orthorhombic calcium fluoride, Na_Ca, 1 in 8; DFT (PBEsol); substitution energy 6.8 eV
orthorhombic Ti5Si2Bi (Fmmm), Pb_Si, 1 in 8; DFT (PBEsol); substitution energy 2.7 eV
monoclinic Al3InN4 (P21), Si_N (site 1 of 4), 1 in 16; r2SCAN+D3(BJ) (remark: doubtful: it includes the strain energy of another functional's geometry); substitution energy 7.2 eV
monoclinic hafnium tritelluride (P21/m), I_Te (site 1 of 3), 1 in 24; rev-vdW-DF2 (remark: doubtful: it includes the strain energy of another functional's geometry); substitution energy -0.3 eV
Ga3Se2S (P3m1), Bi substituting for S (site 2 of 2), 1 in 6; r2SCAN+rVV10; substitution energy 2.7 eV
tetragonal NiTbBC (P4/nmm), Pd_Ni, 1 in 8; MACE-MPA-0 (machine-learned potential); substitution energy 0.1 eV
Ag2CdSiS4 (Pmn21), W substituting for Cd, 1 in 4; r2SCAN meta-GGA; substitution energy 4.1 eV
orthorhombic CuPdRhTi (Pmmm), Zr_Ti, 1 in 8; DFT (PBEsol); substitution energy -0.2 eV
monoclinic WNb3SeTe7 (Cm), Sb_Se, 1 in 4; PET-MAD-S 1.6 (machine-learned potential) (remark: doubtful: it includes the strain energy of another functional's geometry); substitution energy 1.2 eV
rhombohedral GeAs2Te4 (R-3m), Tl_Ge, 1 in 4; rev-vdW-DF2; substitution energy 0.1 eV
hexagonal pentaniobium trisilicide, Sb_Si, 1 in 12; rMS-RPBEl (remark: doubtful: it includes the strain energy of another functional's geometry); substitution energy 1.2 eV
Hf3Zr4N7 (R3), S substituting for N (site 2 of 3), 1 in 14; MACE-MPA-0 (machine-learned potential); substitution energy 2.1 eV
triclinic VMo3S3Te5 (P1), Ta_Mo (site 1 of 3), 1 in 6; r2SCAN+SOC (remark: doubtful: it includes the strain energy of another functional's geometry); substitution energy -0.8 eV
cubic Ni3Sb (Pm-3n), Pb_Sb, 1 in 8; AM05 (remark: doubtful: it includes the strain energy of another functional's geometry); substitution energy 1.5 eV
tetragonal Ag5Sc4Mg (P4/mmm), Hf_Sc (site 2 of 2), 1 in 16; r2SCAN+D3(BJ) (remark: doubtful: it includes the strain energy of another functional's geometry); substitution energy 0.9 eV
tetragonal CdBa2 (I4/mmm), Sn_Cd, 1 in 9; rev-vdW-DF2 (remark: doubtful: it includes the strain energy of another functional's geometry); substitution energy -0.8 eV